C on Si's site near the interface of SiO2 on Si(001), in the silicon, 3.8 Å away from interface 1 | HISS (remark: one site in one model; shallow levels aren't counted) | stable charge across the gap of Si: 0.00 e